* ordered TaReS2.5Te1.5 [No. 8]: PBE+D3(BJ) avg. 1NN shell distance (Re site) 2.413 Å